Computed values

compound  case  functional  remark  result
methylated amorphous SiO2 (a model of SiOCH), with 2.8 Si-CH3 and 1.4 OH per nm²  bis(diethylamino)silane adsorbed, 1.45 nm² cell  transition-state theory on ωB97M-V//r2SCAN+rVV10  not checked against measurements; one patch of a glass that a learned potential made; the slab may have a lower form  Arrhenius E_des for intact molecular desorption at 250 °C 0.96 eV; base-10 logarithm of the rate constant for desorption of the intact molecule in s⁻¹ at 150 °C 8.0; base-10 logarithm of the rate constant for desorption of the intact molecule in s⁻¹ at 250 °C 10.3; base-10 logarithm of the rate constant for desorption of the intact molecule in s⁻¹ at 350 °C 11.7; base-10 logarithm of the rate constant for desorption of the intact molecule in s⁻¹ at 450 °C 12.8
N_O defect in amorphous InGaZnO4 with a low mass density of 5.24 g cm⁻³  O site with Ga, Zn and In neighbors at 1.82, 1.90 and 2.11 Å in the pristine host, Fermi level at the CBM, relative to ½N2 and ½O2  HSE06  a learned potential made the glass; not checked against measurements, and a related check on crystals missed; one site in one model  energy of formation for charge state +1 6.21 eV
clean monoclinic HfO2(-111) surface  surface Hf atom (bonded to 6 O and H, and to C of the adsorbate; 1.5 Å below the adsorbate-free surface's top heavy atom) beside intact adsorbed Hf(NEtMe)4, surface coverage 0.76 nm⁻²  PBEsol ΔSCF on r2SCAN+rVV10 geometries  its lab check passed, but had no case like this; less sure for a transition metal in a compound  Hf 4f7/2 binding energy shift relative to the substrate peak -0.06 eV
substitutional B impurity at a lattice site 4.2 Å beneath the (0001) surface of Ru  -  rev-vdW-DF2  this method missed its lab check on pure metals  E_subst for B replacing Ru, with μ(B) = E(BH3, gas) − (3/2)E(H2, gas) and μ(Ru) = E(solid Ru) per atom 0.97 eV
Si(100)-(2×1), with one H on each dimer atom  etch step (*Si)2SiH2 → the surface without it + SiH2(g) (SiH2 leaving; once the site has reacted with 1 H2), 1.18 nm² cell  r2SCAN+rVV10  -  shift in the out-of-plane dipole per cell relative to the pre-step surface (positive toward vacuum, after reaction and loss of any volatile product) -0.03 e Å